DFT results

substitutional N on one Si site 4.1 Å below the Si-terminated NbSi2(10-12) surface, N relaxes off the site / rev-vdW-DF2 (remark: this method missed its lab check on pure metals) / N-on-Si defect formation energy E_f (chemical potentials: gas-phase NH3 − 3/2 H2 for N, elemental solid for Si): 2.99 eV
amorphous Si3N4 with 4.3 NH2 and 4.3 NH per nm², reaction N-H* + SiCl4 → N-SiCl3* + HCl, 1.16 nm² cell, gas at 10 Pa / transition-state theory on r2SCAN+rVV10 (remark: this method missed its lab check on sticking probabilities; includes a surface proton's move; its edge-sharing tetrahedra may be unusually reactive; one patch of a glass that a learned potential made; the slab has a lower form) / activation energy for reaction out of the adsorbed state from the Arrhenius equation at 250 °C: 0.66 eV / log10(ν / s⁻¹) of the reaction out of the adsorbed state at 250 °C: 13.0 / log10 of the rate constant from the adsorbed state in s⁻¹ at 250 °C: 6.7
an isolated pair of neutral B and Re atoms, lowest electronic state found, classical scattering by the repulsive part of the potential, by centre-of-mass energy / scalar-relativistic PBE0 (remark: not checked against measurements) / momentum-transfer cross section at 100 eV: 2.52 Å² / momentum-transfer cross section at 300 eV: 1.48 Å² / momentum-transfer cross section at 1000 eV: 0.715 Å² / momentum-transfer cross section at 3000 eV: 0.327 Å²
H at an interstitial site in low-density amorphous InGaZnO4, ρ = 5.24 g cm⁻³, mean over sites / HSE06 (remark: a learned potential made the glass; probably too shallow; leaves out levels buried in the valence band, so may be too shallow) / filled Kohn-Sham defect level of H relative to the conduction band minimum (CBM) in the -1 charge state: -2.08 eV
α-aluminum oxide, F_O, charge -1, F relaxed off the site, like an interstitial beside a vacancy, no free-carrier scattering, 1e20 defects/cm³ / HSE06 (partly with r2SCAN force constants) + T-matrix and Boltzmann transport (remark: the same calculation in r2SCAN missed its lab check on dopants that give free carriers; the defect's scattering is probably a little low) / mean phonon-defect scattering rate τ⁻¹ at a frequency of 2 THz: 16 ns⁻¹ / mean phonon-defect scattering rate τ⁻¹ at a frequency of 3 THz: 340 ns⁻¹ / mean phonon-defect scattering rate τ⁻¹ at a frequency of 4 THz: 99 ns⁻¹ / mean phonon-defect scattering rate τ⁻¹ at a frequency of 6 THz: 170 ns⁻¹ / mean phonon-defect scattering rate τ⁻¹ at a frequency of 8 THz: 140 ns⁻¹ / mean phonon-defect scattering rate τ⁻¹ at a frequency of 12 THz: 170 ns⁻¹
single gas-phase pair of neutral H and La atoms, lowest electronic state found, relative to the separate atoms / scalar-relativistic CCSD(T) (remark: not checked against measurements; less sure, as one determinant describes the pair poorly) / pair interaction energy at an interatomic distance of 0.1 Å: 3817.4 eV / pair interaction energy at an interatomic distance of 0.125 Å: 2651.1 eV
Br2 adsorbed on Ru(0001), with a quarter layer of O in hcp hollows (2×2), coverage 0.99 per nm², reacted: split into 2 × Br (on Ru), 1 Br-Br bond opened / RPBE / closest bonding distance of adsorbate Br to surface Ru: 2.62 angstrom
wurtzite Al0.75Sc0.25N with 2.08% Hf on the cation sublattice and 2.08% C on the anion sublattice, stress-free, one quasi-random Al35Sc12HfCN47 cell / PBEsol (remark: not checked against measurements) / unit-cell dimension a: 3.244 angstrom / unit-cell parameter c: 4.978 angstrom
hydroxylated α-cristobalite SiO2(101) (single silanols, 4.9 OH/nm²), O atom (in C6H20HfN3O3Zr; bonded to H and Hf; accepting an H bond from O) of the adsorbed product of the step Hf-O-H* + Zr(NMe2)4 → Hf-O-Zr(NMe2)3* + HNMe2 (earlier: HfCl4 binds at O-H and loses Cl as HCl, then H2O replaces the grafted group's Cl with OH, releasing HCl (three times)), coverage 0.61 per nm² / PBEsol ΔSCF on r2SCAN+rVV10 geometries (remark: not checked against measurements; the product may have lower forms) / oxygen 1s core-electron binding energy shift (ΔCEBE) from O bonded to 2 H in gaseous H2O: -1.98 eV
aqueous cleavage of the Si-H bond of Si(BH3⁻)(SiH3)(OH)-H (a cluster model of silicon with boron) by F⁻, 3 further explicit waters, etchant at 1 mol/L, associative path / PBE0-D3(BJ)/SMD//B3LYP-D4 (remark: this method missed its lab check; continuum solvation is poor at so high a charge) / Gibbs free energy of the reactant complex relative to the separated reactants at 25 °C: 23.1 kJ/mol / G(TS1) − G(separated reactants) for Si–F formation at 25 °C: 110.8 kJ/mol / Gibbs free energy change for forming the intermediate adduct from the separated reactants at 25 °C: 94.8 kJ/mol / TS2 free energy referenced to the infinitely separated reactants (Si–H bond rupture and 2-fold H transfer, 25 °C): 104.2 kJ/mol / free energy of the product complex with respect to the isolated reactants at 25 °C: -19.7 kJ/mol
gas-phase reaction Si3H8 + HF → SiH(SiH3)2F + H2 / transition-state theory on r2SCAN-D4//PBE0-D3(BJ) (remark: not checked against measurements; the barrier from the reactants' complex may be much higher) / log10 of the pseudo-first-order rate coefficient (s⁻¹) at 200 °C under 100 Pa of the co-reactant: -9.7 / log10 of the pseudo-first-order rate coefficient (s⁻¹) at 300 °C under 100 Pa of the co-reactant: -7.5 / log10 of the pseudo-first-order rate coefficient (s⁻¹) at 400 °C under 100 Pa of the co-reactant: -5.9
sinoite (disilicon dinitride oxide), V_O–V_O, in its lowest form at each charge / r²SCAN (remark: its two charges lie on unlike sites or axes; not checked against measurements) / transition level (2+/0) above Ev: 0.63 eV / pressure coefficient of the (+2/0) transition level relative to the valence band maximum: -34 meV/GPa / shift per unit pressure of the (+2/0) trap depth measured from the conduction band edge, EC − ET: 100 meV/GPa
D022 tantalum trialuminide / PBEsol + Boltzmann transport with electron-phonon scattering (remark: the same calculation in r2SCAN missed its lab check) / electron-phonon resistivity at 295 K along [100]: 23.5 micro-ohm cm / ρph along the c axis at 295 K: 23.1 micro-ohm cm / phonon-limited ρ (295 K, from direction-averaged σ): 23.4 micro-ohm cm / electron mean free path at 295 K, ρλ/ρph: 23.5 nm
amorphous In-Ga-O with In:Ga = 1:2, O atom (neighbours Ga at 1.89 Å (which has 3 O), In at 2.12 Å (5 O), In at 2.31 Å (5 O), In at 2.38 Å (6 O); 3.38 Å from the defect) at an O vacancy (charge +1; the missing O was bonded to 3 Ga; nearest metals Ga at 1.8 Å, Ga at 2.0 Å, Ga at 2.2 Å, In at 3.3 Å and Ga at 3.4 Å) / LAK on r2SCAN geometries (remark: a learned potential made the glass; this form is never the stable one in HSE06) / Ns↑ − Ns↓ in the atom's PAW sphere: 0.006 electrons / p spin population ρp inside the atom's PAW sphere: 0.076 electrons
amorphous Ga2O3, Ga atom (bonded to 4 O; 3.81 Å from the defect) at an O vacancy holding one H (charge +1; as H on metal; the missing O was bonded to 3 Ga; nearest metals Ga at 1.8 Å, Ga at 1.8 Å, Ga at 2.6 Å, Ga at 3.1 Å and Ga at 3.4 Å) / LAK on r2SCAN geometries (remark: such values missed their lab check; a learned potential made the glass) / ⁷¹Ga C_Q: -14.1 MHz
(100) face of Si0.5Ge0.5, 2×1 reconstructed and covered with one hydrogen per dimer atom, after gaining 3.3 HF units per square nanometer, recoil ejection of SiF3 from the surface, kick along the outward normal to the group SiF3 as a whole, which has 1 Si-Ge bond to the surface and whose Si lies 1.40 Å below the highest atom, 1.22 nm² cell at 0 K / r2SCAN molecular dynamics (remark: not checked against measurements; the threshold for a recoil of one of its atoms alone could be quite different) / minimum recoil energy for ejection: 4.40 eV / threshold recoil energy divided by the unrelaxed removal energy: 1.46
(-111) facet of monoclinic HfO2 hydroxylated to 2.3 terminal and 2.3 bridging OH sites per nm², band of the skeletal bend at Hf bonded to F and six O (mixed with the skeletal bend at W bonded to five F and two O; the 2nd highest in wavenumber of 4 such; one mode per cell) at the reacting site after the step O-H* + WF6 → O-WF5* + HF, 1.3 nm² cell / r2SCAN+rVV10 (remark: the product may have lower forms) / share of the assigned vibration in the band: 48 %
gaseous Cu(PMe3), name: (trimethylphosphine)copper / binary-encounter-Bethe (BEB) theory on Hartree-Fock orbitals with an ωB97M-V threshold (remark: not checked against measurements; Hartree-Fock's electronic state may differ from DFT's) / total ionization cross section at an incident electron energy of 50 eV: 14.5 Å² / total ionization cross section at an incident electron energy of 70 eV: 15.2 Å² / total ionization cross section at an incident electron energy of 100 eV: 14.8 Å² / total ionization cross section at an incident electron energy of 200 eV: 12.1 Å² / total ionization cross section at an incident electron energy of 500 eV: 7.51 Å² / total ionization cross section at an incident electron energy of 1000 eV: 4.71 Å²
dissociation of adsorbed CH3CH2CH into adsorbed CH3CH2C and H on Co(0001) / harmonic transition-state theory on r2SCAN+rVV10//rev-vdW-DF2 (remark: the same calculation in rev-vdW-DF2 missed its lab check on barriers) / log10 kf(200 °C) in s⁻¹: 11.5 / log10 kf(300 °C) in s⁻¹: 11.8 / log10 kf(400 °C) in s⁻¹: 12.0 / log10 of the site-normalized backward rate constant in s⁻¹ at unit coverages, 300 °C: 7.1
rhodium metal (Fm-3m), free-standing (110) slab, 0.67 nm thick,, 5 atomic layers, with 9.8 H atoms/nm² adsorbed in an ordered layer on the top face / r²SCAN (remark: magnetic here, unlike the bulk, perhaps spuriously) / z(H) − z(highest film atom): 0.47 angstrom / closest contact distance from adsorbed hydrogen to any rhodium atom: 1.82 angstrom
Al2Ca (Fd-3m), hop of a host Ca atom into an adjacent Ca vacancy, 3.46 Å jump with fractional vector 0.25, 0.25, 0.25 / RPBE + a wind-force scattering model (remark: the same calculation in r2SCAN missed its lab check) / K (= Z*w·ρ, j ∥ jump direction, negative along the electron flow): -38 micro-ohm cm
hafnium (P63/mmc), deformation-type intrinsic stacking fault (I2) on (0001) / LDA on r2SCAN geometries (remark: not checked against measurements) / fault energy per unit area: 336 mJ/m²
the reaction Ni(tmeda)Cl* + AlH3Cl* → NiH(tmeda)Cl* + AlH2Cl* on Al/Ni-terminated NiAl(110), tmeda: tetramethylethylenediamine / RPBE//rev-vdW-DF2 (remark: the path may rise further; only an estimate, as no saddle converged; further bonds break past the saddle) / reaction barrier referenced to the separately adsorbed reactants: 2.03 eV
AlH2Cl → AlHCl + H (gas phase) / r2SCAN-D4//ωB97X-D3(BJ) (remark: not checked against measurements) / bond dissociation energy at 0 K: 3.38 eV